Simulation summary

[r2SCAN] hexagonal NaMgB4 (space group P6/mmm): ρ_calc = 2.39 g/cm^3, formation energy ΔEcp relative to the most competing phases = 162 meV per atom, E_coh = 4.58 eV per atom, DOS at EF = 0.23 per eV per atom
[r2SCAN] Ta5Nb2 (space group P6/mmm), (21-31) surface: work function = 3.83 eV
[r2SCAN] Pt6AsS11 (space group P2/m): bulk modulus = 60 GPa
[r2SCAN] orthorhombic La2BiO2 (space group Ibam), (213) slab: surface energy = 0.70 J m⁻²
[r2SCAN] tetragonal ZnAl2SnAs4 (space group I-4): ρ_calc = 4.65 g/cm^3, formation energy ΔEcp relative to the most competing phases = 5 meV per atom, E_coh = 3.35 eV per atom
[r2SCAN] rhombohedral BeZr6Cl12 (space group R-3): G = 19 GPa, Young's modulus E = 45 GPa
[r2SCANh] Cd2SnGeP4 (space group I-4): theoretical bandgap = 1.53 eV
[r2SCAN] orthorhombic Li2Zn2InGaP4 (space group Pmm2), temperature: 300: LTC in the direction of easiest heat flow at room temperature from the phonon Boltzmann equation at the r2SCAN level = 12.07 W/m·K, average lattice thermal conductivity κL at room temperature without isotope scattering (Boltzmann transport equation, r2SCAN) = 10.81 W/m·K, τ_4ph⁻¹/τ_tot⁻¹ for heat-carrying modes (r2SCAN-BTE, T = 300 K) = 7.2 %, phonon MFP at 50% of cumulative κL at room temperature from the Boltzmann transport equation with r2SCAN = 163.3 nm, aa component of the lattice thermal conductivity tensor at room temperature (BTE with r2SCAN force constants) = 11.50 W/m·K, lattice thermal conductivity along the b axis at room temperature (BTE, r2SCAN) = 12.07 W/m·K
[Ziman's formula (on r2SCAN's electron-phonon coupling, with PBEsol's spin-orbit correction)] rhombohedral PtAuTe2 (space group R3m), spin-orbit: if heavy: r2SCAN phonon-limited temperature coefficient of resistivity α at room temperature with any correction for spin-orbit coupling = 0.345 % per K
[r2SCAN] rhombohedral MgPtO3 (space group R3c): bulk modulus = 201 GPa
[r2SCAN] hexagonal Hf3Ti (space group P-6m2): ρ_calc = 11.55 g/cm^3, formation energy ΔEcp relative to the most competing phases = 40 meV per atom, E_coh = 5.91 eV per atom, DOS at EF = 0.70 per eV per atom
[r2SCAN] orthorhombic V5MoGe2 (space group Amm2): highest magnetic moment on any atom = 0.91 μB, μ0M = 0.28 T, spin polarization ratio at the Fermi energy (absolute value) = 43 %
[r2SCAN] tetragonal Zn3GaO4 (space group I-42m): ΔEf = -1.56 eV per atom
[r2SCAN, from the optical spectrum] Hf3Al4C6 (space group R-3m): conduction-electron plasma energy = 2.70 eV
[optB86b-vdW] monoclinic GeS (space group P2_1/m): ΔEf = -0.32 eV per atom; vs experiment: GeS (Pnma): formation enthalpy -69 kJ/mol (298 K)
[r2SCAN] HfTa2As (space group Cmcm): theoretical bandgap = 0.00 eV
[r2SCAN] orthorhombic NaGeB6 (space group Cmce): ρ_calc = 3.48 g/cm^3, formation energy ΔEcp relative to the most competing phases = 31 meV per atom, E_coh = 5.33 eV per atom
[r2SCAN] hexagonal Hf3Cu4Si2 (space group P-62m), (11-20) slab: surface energy = 2.25 J m⁻²
[r2SCAN] Sc3Zn3O (space group Fd-3m): phonon-limited resistivity at room temperature along the most conductive direction (r2SCAN, with any spin-orbit correction) = 109.41 μΩ-cm
[PBEsol] tetragonal NbMoGa6 (space group P4/mmm): bulk modulus = 141 GPa
[r2SCAN+DMFT at 600 K with U = 7.5 eV, J = 0.82 eV and a fixed double counting] orthorhombic Mn2NiAl2B2 (space group Cmmm), u: 7.5, j: 0.82, double counting: fixed, bands: r2scan, kelvin: 600 (remark: with mostly assumed scattering): electronic contribution to the thermal conductivity of the paramagnetic phase at 600 K (DMFT) = 16.7 W/m·K
[r2SCAN] ZnAs (space group Pbca): G = 44 GPa, Young's modulus E = 111 GPa
[r2SCAN] orthorhombic ScOs2B (space group Cmcm): ΔEf = -0.40 eV per atom
[r2SCAN with the coupling to phonons] Ni4Si (space group I4/m): r2SCAN electronic specific heat coefficient γ, including any spin-orbit correction = 11.45 mJ/(mol K²)